Task: estimate the DFT-LDA result for a Hf atom occupying a Ti lattice site (Hf_Ti) in TiRhCuSn [F-43m] (1 in 8) (remark: doubtful: it includes the strain energy of another functional's geometry).
Answer: ΔE_sub -0.18 eV

Q: What does vdW-DF3-opt1 give for a Te atom occupying a Se lattice site (Te_Se) (site 1 of 3) in La8As3Se5 [R-3m] (1 in 10) (remark: doubtful: it includes the strain energy of another functional's geometry)?
A: The ΔE_sub is 1.04 eV.

Q: What does PET-MAD-S 1.6+D3(BJ) (machine-learned potential) give for a Ge atom occupying a C lattice site (Ge_C) in Y2CI2 [R-3m] (1 in 7)?
A: The ΔE_sub is -0.62 eV.

Q: What does r2SCAN+D3(BJ)+SOC give for an Ir atom occupying a Ta lattice site (Ir_Ta) in Ta2PdS6 [C2/m] (1 in 6)?
A: The ΔE_sub is 3.91 eV.

Q: What does r2SCAN+rVV10 give for Al substituting for Zn (site 3 of 4) in Cd3Zn4O7 [Cm] (1 in 12)?
A: The ΔE_sub is -3.49 eV.

Task: estimate the SevenNet-l3i5 (machine-learned potential) result for a S atom occupying a N lattice site (S_N) in Ta2CN [Cmc21] (1 in 8).
Answer: ΔE_sub 1.79 eV

Q: What does r2SCAN meta-GGA give for a Cd atom occupying an Al lattice site (Cd_Al) (7-fold site) in SrZn2Al5 [Immm] (1 in 20)?
A: The ΔE_sub is 0.01 eV.

Q: What does MS-PBEl give for a Si atom occupying an Al lattice site (Si_Al) in Ag2TlAlS4 [I-4] (1 in 4) (remark: doubtful: it includes the strain energy of another functional's geometry)?
A: The ΔE_sub is 1.74 eV.

Task: estimate the HSE06 hybrid DFT result for F substituting for B in Co2B [I4/mcm] (1 in 8) (remark: doubtful: the cells may be in different spin or electronic states, so their differences needn't come from the stated change).
Answer: ΔE_sub -0.56 eV

Q: What does MACE-MPA-0 (machine-learned potential) give for a Se atom occupying a Ge lattice site (Se_Ge) in zinc-blende Si0.5Ge0.5 (1 in 27)?
A: The ΔE_sub is 0.61 eV.

Task: estimate the HSE06 hybrid DFT result for a Pd atom occupying a Fe lattice site (Pd_Fe) (4-fold site) in Fe5B2Si [Fmmm] (1 in 20) (remark: doubtful).
Answer: ΔE_sub 0.88 eV

Q: What does PET-OMat-S (machine-learned potential) give for a Co atom occupying a Mn lattice site (Co_Mn) in L21 MnRh2Al (1 in 8)?
A: The ΔE_sub is 1.08 eV.

Task: estimate the DFT (PBEsol) result for a Bi atom occupying a Sn lattice site (Bi_Sn) in RhSn2 [Fm-3m] (1 in 16) (remark: doubtful).
Answer: ΔE_sub 0.53 eV

Task: estimate the mBEEF result for an As atom occupying a S lattice site (As_S) (site 4 of 4) in TaWS4 [R3m] (1 in 16) (remark: doubtful: it includes the strain energy of another functional's geometry).
Answer: ΔE_sub 2.27 eV

Q: What does r2SCAN meta-GGA give for a Te atom occupying a Cu lattice site (Te_Cu) in LaCuO3 [R-3c] (1 in 8) (remark: doubtful)?
A: The ΔE_sub is -2.39 eV.

Task: estimate the r2SCAN+rVV10 result for a Hf atom occupying a Mn lattice site (Hf_Mn) in MnCo2Al4 [R-3m] (1 in 6) (remark: doubtful: it includes the strain energy of another functional's geometry).
Answer: ΔE_sub 0.76 eV